{"formula": "Sb2S2Te", "case": "sheet, two layers, turned 180°, S over S", "xc": "HSE06+D3", "calculated smallest valence-to-conduction band gap at the same k-point [eV]": 1.540, "bilayer binding energy [J m⁻²]": 0.138}